First-principles data

Formula & System & Theory & Remark & Result \\
\hline
α-cristobalite SiO2(101) slab bearing 4.9 NH2 per square nanometer of surface & band of the rock of CH3 bonded to C (mixed with the C-C stretch of CH3 bonded to C; the 2nd highest in wavenumber of 3 such; 3 modes per cell) at the reacting site after the step N-H* + Hf(NEtMe)4 → N-Hf(NEtMe)3* + HNEtMe, 1.6 nm² cell & r2SCAN+rVV10 & such values missed their lab check in r2SCAN+rVV10; one of several forms of this termination; the product may have lower forms & harmonic wavenumber (intensity-weighted mean) 1072 cm-1 \\
amorphous InGaZnO4 surface with 6.9 OH groups per nm² & band of the bend of OH bonded to Ga and W (the highest in wavenumber of 3 such; 2 modes per cell) at the reacting site after the step O-WF5* + H2O → O-WF4(OH)* + HF (earlier: WF6 binds at O-H and loses F as HF), 1.2 nm² cell & rev-vdW-DF2 & such values missed their lab check in r2SCAN+rVV10; one small patch, and a learned potential made the glass; the product may have lower forms & harmonic wavenumber (intensity-weighted mean) 913 cm-1 \\
a-Si3N4 with NH2 and NH surface densities of 4.3 and 4.3 nm⁻² & band of the symmetric C-H stretch of CH3 bonded to Si (3 modes per cell) at the reacting site after the step N-H* + SiMe3(NMe2) → N-SiMe3* + HNMe2, 1.2 nm² cell & r2SCAN+rVV10 & such values missed their lab check in r2SCAN+rVV10; one small patch, and a learned potential made the glass; the product may have lower forms & harmonic wavenumber (intensity-weighted mean) 2998 cm-1; anharmonic wavenumber (Morse estimate) 2869 cm-1; harmonic wavenumber with D in place of H 2153 cm-1 \\
fluorinated monoclinic HfO2(-111), with 18.3 F per nm² & band of the Hf-F stretch of F bonded to two Hf (mixed with the skeletal bend at Hf bonded to four F and three O; skeletal bend at Hf bonded to three F and four O; the lower in wavenumber of 2 such; 3 modes per cell), 1.3 nm² cell & rev-vdW-DF2 & such values missed their lab check in r2SCAN+rVV10; less sure, as it couples to atoms that were held & harmonic wavenumber (intensity-weighted mean) 368 cm-1 \\
hydroxylated (0001) surface of α-Al2O3 at a bridging OH coverage of 15.3 nm⁻² & band of the bend of OH bonded to two Al (the highest in wavenumber of 3 such; one mode per cell) at the reacting site after the step O-SiMe3* + TiCl4 → O-TiCl3* + SiMe3Cl (earlier: SiMe3(NMe2) binds at O-H and loses NMe2 as HNMe2), 1.4 nm² cell & rev-vdW-DF2 & such values missed their lab check in r2SCAN+rVV10; the product may have lower forms & harmonic wavenumber 935 cm-1 \\
clean Mo(110) & gain peak (mostly the umbrella of CH3 bonded to Al) in the infrared difference spectrum (after less before, reacting groups only, field normal to the surface, 20 cm-1 line width) of the step AlMe3 → AlMe2* + Me*, 1.1 nm² cell & r2SCAN+rVV10 & such values missed their lab check in r2SCAN+rVV10; the product may have lower forms & harmonic wavenumber 1180 cm-1 \\
clean Si(001)-2×1 & band of the antisymmetric Si-C stretch of C bonded to B and three Si (one mode per cell) at the reacting site after the step BH3(g) → BH2* + H* (at the two atoms of one dimer (bare Si and bare C)), 2.4 nm² cell & r2SCAN+rVV10 & the product may have lower forms; less sure, as it couples to atoms that were held & harmonic wavenumber 513 cm-1; harmonic wavenumber with D in place of H 485 cm-1 \\
clean Ru(0001) & band of the C-C stretch of CH3 bonded to C (the 2nd highest in wavenumber of 3 such; 2 modes per cell) at the reacting site after the step Cu(acac)2 → Cu(acac)* + acac*, 1.0 nm² cell & r2SCAN+rVV10 & such values missed their lab check in r2SCAN+rVV10; the product may have lower forms & harmonic wavenumber (intensity-weighted mean) 900 cm-1; harmonic wavenumber with D in place of H 796 cm-1 \\